Simulation summary

* H-covered Si(111) with one adatom bound to each topmost Si, etch step (*Si)3Si• + CH2F2(g) → (*Si)3SiF + CH2F(g) (the dangling bond taking F from CH2F2), 1.15 nm² cell: HSE06-D3(BJ)//r2SCAN+rVV10 (remark: this method missed its lab check on barriers; semilocal DFT tends to lower or remove radicals' barriers) forward barrier from the adsorbed state 1.24 eV, ΔE‡ measured from the separated reactants 1.07 eV, reverse activation energy relative to the adsorbed products 1.69 eV, ΔE_overall (maximum of later-state minus earlier-state energy, incl. desorption) 1.24 eV
* fluorinated β-Ga2O3 (010) surface with an F coverage of 11.6 nm⁻², ligand transfer F* + AlCl2(CH3) → Cl* + AlFCl(CH3), which hands Cl to a top Ga atom (originally bonded to 3 F and 2 O), 1.37 nm² cell: HSE06-D3(BJ)//r2SCAN+rVV10 (remark: r2SCAN+rVV10 missed its lab check on barriers; a higher saddle may lie on the way; a lower path may exist; the surface is metastable, as it has a lower form) activation energy E_a, referenced to the adsorbed state 0.72 eV, energy of the TS referenced to the separated reactants -1.82 eV, reverse activation energy from the adsorbed products 0.72 eV, max_(i<j) (E_j − E_i) along the reaction path, including desorption 1.85 eV
* amorphous SiO2 with 4.1 OH per nm², reaction O-H* + Mo(PhEt)2 → O-Mo(PhEt)(PhEt·H)* (Mo(PhEt)2 = bis(ethylbenzene)molybdenum), 1.45 nm² cell: HSE06-D3(BJ)//r2SCAN+rVV10 (remark: r2SCAN+rVV10 missed its lab check on barriers; a lower path may exist; an approximate top, which may be no true saddle; one patch of a glass that a learned potential made; the slab has a lower form) activation energy E_a referenced to the adsorbed state 1.23 eV, transition-state energy referenced to the reactants at infinite separation -0.09 eV
* clean Si(001)-2×1, with its top layer of Ge, reaction Si (second layer) + Ge (top layer) → Si (top layer) + Ge (second layer) (direct exchange between the top two layers; the two bonded atoms swap places directly, with no adatom or vacancy to help), 2.36 nm² cell: rev-vdW-DF2//r2SCAN+rVV10 (remark: not checked against measurements) activation barrier 1.43 eV, backward reaction barrier 1.06 eV, overall reaction barrier, maximum energy rise from any state to a subsequent state 1.45 eV
* bare Mo(110) surface, reaction F* + BF2* → BF3 (ligand's removal by a reducing agent's fragment; following BF3 → BF2* + F*; the grafted B is bonded to two Mo of the surface), 1.12 nm² cell: RPBE//r2SCAN+rVV10 (remark: not checked against measurements) activation barrier 0.37 eV, reverse activation energy from the adsorbed products 0.39 eV
* GaN(10-10), with one NH2 on each top Ga and one H on each top N, reaction N-GaMe2* + H → N-GaMe* + CH4 (ligand's removal by a hydrogen atom; following N-H* + GaMe3 → N-GaMe2* + CH4; the grafted Ga is bonded to one N and one NH2 of the surface), 0.99 nm² cell: rev-vdW-DF2//r2SCAN+rVV10 (remark: not checked against measurements; a higher saddle may lie on the way; a lower path may exist; the saddle covers only part of the step; the saddle may be that of another motion) E_a (relative to the adsorbed state) 0.58 eV, apparent barrier referenced to separated reactants 0.55 eV, reverse activation energy from the adsorbed products 2.44 eV, ΔE‡_overall, largest rise from any state to a subsequent one, desorption step included 0.58 eV
* Si(001)-(2×1):Cl at an in-plane strain of +3.0%, reaction Sn (second layer) + Si (top layer) → Sn (top layer) + Si (second layer) (direct exchange between the top two layers; the two bonded atoms swap places directly, with no adatom or vacancy to help), 2.51 nm² cell: HSE06-D3(BJ)//r2SCAN+rVV10 (remark: not checked against measurements) activation barrier 3.49 eV, backward reaction barrier 3.36 eV
* bare Cu(111) surface, reaction [CH2O3S]H* + RuO4 → [CH2O3S]ORuO2(OH)* at a full inhibitor layer of methanesulfonic acid (bound by MeSO3H → CH3SO3* + ½ H2; 5.4 per nm²), 1.48 nm² cell: r2SCAN+rVV10 (remark: not checked against measurements; an unconfirmed saddle; the adsorbed precursor is ionized, so this holds only at about one per cell; the reference layer relaxed to a lower form) activation energy E_a referenced to the adsorbed state 1.50 eV
* a-InGaZnO4 slab with a surface OH concentration of 6.9 per nm², reaction O-H* + InCl3 → O-InCl2* + HCl (first ligand exchange), 1.16 nm² cell: rev-vdW-DF2//r2SCAN+rVV10 (remark: r2SCAN+rVV10 missed its lab check on barriers; a lower path may exist; one patch of a glass that a learned potential made) forward barrier from the adsorbed state 1.17 eV, E(TS) − E(separated reactants) -0.73 eV, reverse activation energy relative to the adsorbed products 0.06 eV, effective activation barrier E_eff (maximum height of any state above any preceding state, desorption included) 1.43 eV
* mixed OH- and H-terminated Ge(100)-(2×1), one of each on every dimer, OH all on one side of the dimer row, reaction O-H* + SiH2(NEt2)2 → O-SiH2(NEt2)* + HNEt2 (first ligand exchange), 1.28 nm² cell: RPBE//r2SCAN+rVV10 (remark: r2SCAN+rVV10 missed its lab check on barriers; crowded by its periodic images) E_a (relative to the adsorbed state) 0.53 eV, apparent barrier referenced to separated reactants 1.02 eV, reverse activation energy from the adsorbed products 1.11 eV, ΔE‡_overall, largest rise from any state to a subsequent one, desorption step included 1.02 eV
* MgF2 surface with (110) orientation, ligand transfer F* + Si(CH3)4 → CH3* + SiF(CH3)3, which hands CH3 to a top Mg atom (originally bonded to 5 F), 1.58 nm² cell: RPBE//r2SCAN+rVV10 (remark: r2SCAN+rVV10 missed its lab check on barriers) activation energy E_a, referenced to the adsorbed state 2.64 eV, energy of the TS referenced to the separated reactants 2.76 eV, reverse activation energy from the adsorbed products 0.74 eV, max_(i<j) (E_j − E_i) along the reaction path, including desorption 2.76 eV
* a-HfO2 with 6.7 F/nm², ligand transfer F* + Zn(CH3)2 → CH3* + ZnF(CH3), which hands CH3 to a top Hf atom (originally bonded to 5 F and 1 O), 1.19 nm² cell: r2SCAN+rVV10 (remark: this method missed its lab check on barriers; a higher saddle may lie on the way; a lower path may exist; one patch of a glass that a learned potential made; the barrier may be largely the molecule's release from another site; the surface is metastable, as it has a lower form) activation energy E_a, referenced to the adsorbed state 1.26 eV, energy of the TS referenced to the separated reactants 0.22 eV, reverse activation energy from the adsorbed products 0.22 eV, max_(i<j) (E_j − E_i) along the reaction path, including desorption 2.21 eV
* monoclinic ZrO2(-111), hydroxylated (4.5 bridging OH per nm²), reaction O-H* + Mo(NtBu)2(NMe2)2 → O-Mo(NtBu)(NHtBu)(NMe2)2* (Mo(NtBu)2(NMe2)2 = bis(tert-butylimido)bis(dimethylamido)molybdenum), 1.33 nm² cell: ωB97M-V//r2SCAN+rVV10 (remark: r2SCAN+rVV10 missed its lab check on barriers; includes a rearrangement of the surface) activation energy E_a referenced to the adsorbed state 0.47 eV
* a-Si3N4 with an areal density of 4.3 per nm² for NH2 and 4.3 per nm² for NH, reaction C6H4N3* + H2O → benzotriazole + OH* at a full inhibitor layer of benzotriazole (bound by benzotriazole + NH2* → C6H4N3* + NH3; 3.4 per nm²), 1.16 nm² cell: rev-vdW-DF2//r2SCAN+rVV10 (remark: r2SCAN+rVV10 missed its lab check on layers' densities and losses; its edge-sharing tetrahedra may be unusually reactive; one patch of a glass that a learned potential made; the saddle covers only part of the step; the slab has a lower form; the top comes before the co-reactant splits) activation energy E_a referenced to the adsorbed state 1.71 eV, transition-state energy referenced to the reactants at infinite separation 1.13 eV
* bare Rh(111), reaction WCl5 → WCl4* + Cl* (dissociative adsorption), 0.99 nm² cell: RPBE//r2SCAN+rVV10 (remark: r2SCAN+rVV10 missed its lab check on barriers; its electronic state is in doubt; r2SCAN+rVV10's magnetism here may be an artefact) E_a (relative to the adsorbed state) 0.06 eV, apparent barrier referenced to separated reactants -1.56 eV, backward reaction barrier 0.32 eV
* amorphous Al2O3 surface bearing 7.2 OH groups per nm², reaction O-H* + ZnEt2 → O-ZnEt* + C2H6 (ZnEt2 = diethylzinc), 1.11 nm² cell: r2SCAN+rVV10 (remark: this method missed its lab check on barriers; one patch of a glass that a learned potential made; the slab has a lower form) activation energy E_a referenced to the adsorbed state 0.41 eV, transition-state energy referenced to the reactants at infinite separation -0.71 eV
* β-ZrF4(-111), ligand transfer F* + SiHCl(CH3)2 → Cl* + SiHF(CH3)2, which hands Cl to a top Zr atom (originally bonded to 6 F), 1.80 nm² cell: ωB97M-V//r2SCAN+rVV10 (remark: r2SCAN+rVV10 missed its lab check on barriers; the barrier may be largely the molecule's release from another site) activation energy E_a, referenced to the adsorbed state 1.00 eV, energy of the TS referenced to the separated reactants 0.32 eV, reverse activation energy from the adsorbed products 0.87 eV, max_(i<j) (E_j − E_i) along the reaction path, including desorption 1.00 eV
* otherwise clean Si0.25Ge0.75(001)-2×1, reaction H* + H* → H2(g) (recombinative desorption) at the two atoms of one dimer (Si-H and Si-H), 2.51 nm² cell: RPBE//r2SCAN+rVV10 (remark: r2SCAN+rVV10 missed its lab check on barriers; one random arrangement of the alloy) activation barrier 2.27 eV, reverse activation energy from the adsorbed products 0.70 eV
* amorphous TiO2 surface bearing 4.1 OH groups per nm², reaction O-H* + RuCpEt(CO)2 → O-Ru(C5H5)(CO)2* + C2H6 (RuCpEt(CO)2 = dicarbonyl(cyclopentadienyl)(ethyl)ruthenium), 1.46 nm² cell: HSE06-D3(BJ)//r2SCAN+rVV10 (remark: r2SCAN+rVV10 missed its lab check on barriers; one patch of a glass that a learned potential made) activation energy E_a referenced to the adsorbed state 1.14 eV, transition-state energy referenced to the reactants at infinite separation -0.03 eV
* Br-covered Re(0001) (3.8 Br atoms per nm² on the terrace), etch step *ReBr2 + *Br → ReBr3(g) (the Re is an adatom, and takes Br from the terrace), 1.05 nm² cell: RPBE//r2SCAN+rVV10 (remark: not checked against measurements; other bonds change too) activation barrier 0.95 eV, reverse activation energy from the adsorbed products 0.05 eV
* bare Co(0001) surface, reaction Ti(NMe2)4 → C8H23N4Ti* + H* (by C-H scission; Ti(NMe2)4 = tetrakis(dimethylamido)titanium), 0.84 nm² cell: rev-vdW-DF2//r2SCAN+rVV10 (remark: r2SCAN+rVV10 missed its lab check on barriers; crowded by its periodic images) activation energy E_a referenced to the adsorbed state 0.47 eV, transition-state energy referenced to the reactants at infinite separation -1.32 eV
* bare W(110) surface, reaction HfCp(NMe2)3 → C11H22HfN3* + H* (by C-H scission; HfCp(NMe2)3 = (cyclopentadienyl)tris(dimethylamido)hafnium), 1.13 nm² cell: optB88-vdW//r2SCAN+rVV10 (remark: r2SCAN+rVV10 missed its lab check on barriers; crowded by its periodic images; the adsorbed molecule has a nearly broken bond) activation energy E_a referenced to the adsorbed state 0.66 eV
* Cl-terminated Si(001)-(2×1) with one subsurface P atom directly below the reaction site, reaction H(g) + Cl* → HCl(g) (abstraction by a radical) at a surface Si atom, 2.36 nm² cell: rev-vdW-DF2//r2SCAN+rVV10 (remark: r2SCAN+rVV10 missed its lab check on barriers) E_a (relative to the adsorbed state) 0.07 eV, apparent barrier referenced to separated reactants 0.00 eV, reverse activation energy from the adsorbed products 1.66 eV, ΔE‡_overall, largest rise from any state to a subsequent one, desorption step included 0.12 eV
* AlN(10-10), with one NH2 on each top Al and one H on each top N, reaction N-AlEt2* + NH3 + NH3 → N-AlEt(NH2)* + C2H6 + NH3 (co-reactant's ligand exchange; following N-H* + AlEt3 → N-AlEt2* + C2H6; the grafted Al is bonded to one N and one NH2 of the surface), 0.93 nm² cell: RPBE//r2SCAN+rVV10 (remark: r2SCAN+rVV10 missed its lab check on barriers; a higher saddle may lie on the way; a lower path may exist) E_a (relative to the adsorbed state) 1.30 eV, apparent barrier referenced to separated reactants 1.27 eV, reverse activation energy from the adsorbed products 2.37 eV